Computed values

With rev-vdW-DF2, we obtain for the reaction Ti(C2H5)F3* → TiF3* + C2H5* on Al-terminated γ-TiAl(110) (remark: this method missed its lab check) an activation energy from the adsorbed reactant of 0.99 eV. Calculations on the reaction MoO(acac)2* → Mo(acac)2* + O* on Mo(321) (acac: acetylacetonate) with optB88-vdW//rev-vdW-DF2 (remark: the same calculation in rev-vdW-DF2 missed its lab check) yield an activation energy from the adsorbed reactant of 0.44 eV. With r2SCAN+rVV10//rev-vdW-DF2, we obtain for the dissociation step *Rh(CH2CHCH2)3 → *Rh(CH2CHCH2)2 + *CH2CHCH2 on the (110) facet of RhAl terminated by both Al and Rh (remark: the same calculation in rev-vdW-DF2 missed its lab check; only an estimate, as no saddle converged) an activation energy from the adsorbed reactant of 0.84 eV and an Ea,app (from the gas-phase reactant) of -0.20 eV. With rev-vdW-DF2, we obtain for Ru(10-11): cyclo[C(CC)CHCHCCHCH]* → cyclo[C(CC)CCHCCHCH]* + H* (remark: this method missed its lab check) an activation energy from the adsorbed reactant of 0.78 eV. Calculations on the reaction Rh(C2H4)(PF3)2* → Rh(PF3)2* + C2H4* on Rh(111) with r2SCAN+rVV10//rev-vdW-DF2 (remark: the same calculation in rev-vdW-DF2 missed its lab check; the slab's lower magnetic state isn't used) yield an activation energy from the adsorbed reactant of 0.78 eV. With r2SCAN+rVV10//rev-vdW-DF2, we obtain for the reaction Al(CH3)(Cp)* → Al(Cp)* + CH3* on Al-terminated Al3Ta(110) (remark: the same calculation in rev-vdW-DF2 missed its lab check) an activation energy from the adsorbed reactant of 0.54 eV. With rev-vdW-DF2, we obtain for ethylcyclopentadiene dehydrogenation (EtCpH* → EtCp* + H*) on Ir(111) (EtCpH: 1-ethylcyclopentadiene) (remark: this method missed its lab check) an activation energy from the adsorbed reactant of 0.65 eV and an Ea,app (from the gas-phase reactant) of -1.91 eV. With optB88-vdW//rev-vdW-DF2, we obtain for the reaction SiCH3* → CH3* + Si* on Si-terminated tetragonal MoSi2(112) (remark: the same calculation in rev-vdW-DF2 missed its lab check; the surface itself rearranges) an activation energy from the adsorbed reactant of 1.04 eV. With optB88-vdW//rev-vdW-DF2, we obtain for the reaction Ti(CH3NCH2)(N(CH3)2)3* → Ti(N(CH3)2)3* + CH3NCH2* on Si-terminated C54-TiSi2(111) (remark: the same calculation in rev-vdW-DF2 missed its lab check; the surface itself rearranges) an activation energy from the adsorbed reactant of 1.01 eV. Calculations on dissociation of adsorbed COOH into adsorbed CO2 and an adsorbed H atom on Si-terminated IrSi(011) (axes b < a < c) with rev-vdW-DF2 (remark: this method missed its lab check) yield an activation energy from the adsorbed reactant of 0.65 eV. With optB88-vdW//rev-vdW-DF2, we obtain for the reaction SiH3CH2CHCH2* → SiH2CH2CHCH2* + H* on Si-terminated MnP-type RhSi(011) (axes b < a < c) (remark: the same calculation in rev-vdW-DF2 missed its lab check; it probably has a faster way to split; the saddle is mainly another motion than the bond's breaking) an activation energy from the adsorbed reactant of 0.22 eV and an Ea,app (from the gas-phase reactant) of -0.89 eV. With RPBE//rev-vdW-DF2, we obtain for the reaction dmap* → CH3N(CH3)CH2C(CH3)O* + H* on Ni(111) (dmap: 1-dimethylamino-2-propoxide) an activation energy from the adsorbed reactant of 1.01 eV. Calculations on BH2Br* dissociation to BHBr* + H* at the (110) surface of tungsten with rev-vdW-DF2 (remark: this method missed its lab check) yield an activation energy from the adsorbed reactant of 0.48 eV and an Ea,app (from the gas-phase reactant) of -2.60 eV. With rev-vdW-DF2, we obtain for SiIN(CH3)2* → N(CH3)2* + SiI* on the Si-terminated ZrSi2(021) surface (c < a < b) (remark: this method missed its lab check) an activation energy from the adsorbed reactant of 0.41 eV. Calculations on the formation of Mo(NH)Cl* and HCl* from Mo(HCl)(NH)Cl* on the Mo/N-terminated (001) facet of β-phase Mo2N with optB88-vdW//rev-vdW-DF2 (remark: the same calculation in rev-vdW-DF2 missed its lab check; only an estimate, as no saddle converged; the top lies below the separated reactants or products) yield an activation energy from the adsorbed reactant of -0.02 eV. With r2SCAN+rVV10//rev-vdW-DF2, we obtain for the reaction Ru(tmm)(CO)3* → Ru(CO)3* + tmm* on Ru/Si-terminated CsCl-type RuSi(110) (tmm: trimethylenemethane) (remark: the same calculation in rev-vdW-DF2 missed its lab check; the saddle is mainly another motion than the bond's breaking) an activation energy from the adsorbed reactant of 1.47 eV and an Ea,app (from the gas-phase reactant) of 0.84 eV. Calculations on the loss of one CH3CH(CH2)CH3 ligand from Ru(CH3CH(CH2)CH3)Cl(CO)3* to form RuCl(CO)3* and CH3CH(CH2)CH3* on aluminum-terminated RuAl(100) with RPBE//rev-vdW-DF2 yield an activation energy from the adsorbed reactant of 0.56 eV. With r2SCAN+rVV10//rev-vdW-DF2, we obtain for the reaction SiClF3* → SiF3* + Cl* on Si-terminated Mo5Si3(110) (remark: the same calculation in rev-vdW-DF2 missed its lab check) an activation energy from the adsorbed reactant of 0.56 eV and an Ea,app (from the gas-phase reactant) of 0.25 eV. Calculations on Ni/Si-terminated NiSi(111): SiCl3OC(CH3)(CHC(CH3)(O))* -> SiCl2OC(CH3)(CHC(CH3)(O))* + Cl* with RPBE//rev-vdW-DF2 (remark: a lower, chelated state may have been missed; the saddle is mainly another motion than the bond's breaking) yield an activation energy from the adsorbed reactant of 1.05 eV. With optB88-vdW//rev-vdW-DF2, we obtain for H2O* dissociation into OH* and H* on Si-terminated CoSi2(111) with 10.8 preadsorbed O atoms per nm² (1.12 nm² cell) (remark: the same calculation in rev-vdW-DF2 missed its lab check on clean surfaces' barriers; the surface itself rearranges; the layer rearranges into a lower form than its reference; the layer has a lower arrangement that the search missed; the barrier may be too high, as the path starts above the reactants' lowest state; counts from the reactant's rearranged layer; the top may be too high, as its layer is in a higher form than the reactant's; may include a further rebuilding of the surface) an activation energy from the adsorbed reactant of 1.78 eV. Calculations on loss of one Cl atom from adsorbed SiHCl3 to the surface, forming SiHCl2* and Cl*, on Si-terminated NbSi2(10-12) with rev-vdW-DF2 (remark: this method missed its lab check; the path may rise further; only an estimate, as no saddle converged) yield an activation energy from the adsorbed reactant of 0.05 eV and an Ea,app (from the gas-phase reactant) of -0.34 eV. Calculations on the reaction SiH3* → SiH2* + H* on Si/Ti-terminated Ti5Si3(0001) with RPBE//rev-vdW-DF2 (remark: the program warned about an electronic state) yield an activation energy from the adsorbed reactant of 0.74 eV. With r2SCAN+rVV10//rev-vdW-DF2, we obtain for the reaction Al(Me-amd)(CH3)* → Al(Me-amd)* + CH3* on Al-terminated θ-CuAl2(001) precovered with 8.2 N per nm² (1.46 nm² cell, Me-amd: N,N'-dimethylacetamidinate) (remark: the same calculation in rev-vdW-DF2 missed its lab check on clean surfaces' barriers; the surface itself rearranges; the saddle has no imaginary mode on a rigid slab; the search may have missed a lower arrangement of the layer; may include a further rebuilding of the surface) an activation energy from the adsorbed reactant of 1.48 eV and an Ea,rev (from separately adsorbed products) of 0.29 eV. Calculations on CH2CHCH* → CHCHCH* + H* on Hf/N-terminated HfN(100) with RPBE//rev-vdW-DF2 (remark: the program warned about an electronic state) yield an activation energy from the adsorbed reactant of 1.08 eV. With rev-vdW-DF2, we obtain for Cu(111): cyclo[CH2CHCHCH2CHCHCHCH]* → cyclo[CH2CHCHCHCHCHCHCH]* + H* (remark: this method missed its lab check) an activation energy from the adsorbed reactant of 0.74 eV and an Ea,app (from the gas-phase reactant) of -0.07 eV. With RPBE//rev-vdW-DF2, we obtain for loss of one I atom from adsorbed SiI2OCH3 to the surface, forming SiIOCH3* and I*, on Si-terminated TaSi2(10-12) an activation energy from the adsorbed reactant of 0.30 eV. Calculations on the reaction CH3CH(CH)NC(CH3)NCH(CH2)CH3* → CH3CH(CH)NC(CH3)NCH(CH)CH3* + H* on Co(0001) with optB88-vdW//rev-vdW-DF2 (remark: the same calculation in rev-vdW-DF2 missed its lab check) yield an activation energy from the adsorbed reactant of 0.52 eV. With r2SCAN+rVV10//rev-vdW-DF2, we obtain for the dissociation step *CH2CN → *CH2 + *CN on the (100) facet of CoSi terminated by both Co and Si (remark: the same calculation in rev-vdW-DF2 missed its lab check; the slab's lower magnetic state isn't used) an activation energy from the adsorbed reactant of 0.83 eV. With RPBE//rev-vdW-DF2, we obtain for CH3CH(CH2)CH2* → CH3C(CH2)CH2* + H* on Al/Ir-terminated IrAl(110) an activation energy from the adsorbed reactant of 0.88 eV. With optB88-vdW//rev-vdW-DF2, we obtain for CH3N(C)CH3* → CH3N(C)CH2* + H* on Al/Co-terminated CoAl(110) (remark: the same calculation in rev-vdW-DF2 missed its lab check) an activation energy from the adsorbed reactant of 1.49 eV. Calculations on the reaction Ta((CH3)3CNH)(NH3)* → Ta((CH3)3CNH)(NH2)* + H* on N-terminated ε-TaN(10-11) with rev-vdW-DF2 (remark: this method missed its lab check; the barrier may be too low, as DFT didn't follow the whole path) yield an activation energy from the adsorbed reactant of 0.50 eV. With RPBE//rev-vdW-DF2, we obtain for the reaction Al(Cp)* → Al* + (Cp)* on Al-terminated Al3Ti(110) an activation energy from the adsorbed reactant of 0.92 eV and an Ea,app (from the gas-phase reactant) of -0.38 eV.